DFT results

formula, space group, case, theory, remark, result
CaF2, Fm-3m, -, DFT (LDA), -, orientationally averaged effective hole mass (harmonic average) 1.799 mₑ
tetragonal BaSrTi2O6, P4mm, -, DFT-PBEsol, doubtful, orientationally averaged effective hole mass (harmonic average) 1.138 mₑ
orthorhombic CaCdAsI, Pmm2, at 1 GPa, DFT (LDA), doubtful, orientationally averaged effective hole mass (harmonic average) 1.787 mₑ
rhombohedral ScAlO3, R3, "R3 configuration, 62% heteroatomic pairs", LAK, doubtful, orientationally averaged effective hole mass (harmonic average) 1.422 mₑ
PtTe2, -, "free-standing 2D crystal, ε = +2.25% along the shortest lattice translation, zero transverse strain", DFT-PBEsol, -, orientationally averaged effective hole mass (harmonic average) 0.465 mₑ; elastic strain energy 4.793 meV per atom; 2D uniaxial stress σ (positive in tension) 1.514 N/m
MgCd2ZnSe4, Imm2, -, DFT-PBEsol, -, orientationally averaged effective hole mass (harmonic average) 0.286 mₑ; relative energy vs. Amm2 ordering 4.631 meV per atom
orthorhombic W2TeO9, Cmmm, under +3% shear between [100] and [001], DFT-PBE, doubtful, orientationally averaged effective hole mass (harmonic average) 1.690 mₑ
monoclinic Pb3ZrTi2O9, Pm, -, DFT-r2SCAN, doubtful, orientationally averaged effective hole mass (harmonic average) 0.610 mₑ
tetragonal Li2TiSiO5, P4/nmm, (001)-plane biaxial strain: -0.75%, DFT-PBEsol, -, orientationally averaged effective hole mass (harmonic average) 1.511 mₑ; elastic strain energy 0.835 meV per atom; average of the two in-plane principal stresses (tension taken as positive) -1.605 GPa
CsPbBrCl2 perovskite, P4/mmm, -, DFT-r2SCAN, -, orientationally averaged effective hole mass (harmonic average) 0.200 mₑ
LiScAs2O7, C2, -, DFT-PBE, doubtful, orientationally averaged effective hole mass (harmonic average) 3.832 mₑ
anatase HfO2, I41/amd, -, DFT-r2SCAN, doubtful, orientationally averaged effective hole mass (harmonic average) 1.086 mₑ
rhombohedral AgSbSn2O6, R3, -, TPSS, doubtful, orientationally averaged effective hole mass (harmonic average) 3.673 mₑ
rhombohedral AgTaO3, R-3c, +4.5% [1-100] uniaxial strain, DFT-PBEsol, doubtful, orientationally averaged effective hole mass (harmonic average) 1.585 mₑ
tetragonal Mg2CdHg2Te5, I-4m2, (110)-plane biaxial strain: -1.5%, DFT (LDA), -, orientationally averaged effective hole mass (harmonic average) 0.143 mₑ; elastic strain energy 1.913 meV per atom; average of the two in-plane principal stresses (tension taken as positive) -0.612 GPa
tetragonal Li4SrSe2Cl2, P4/mmm, -, DFT-r2SCAN, -, orientationally averaged effective hole mass (harmonic average) 1.115 mₑ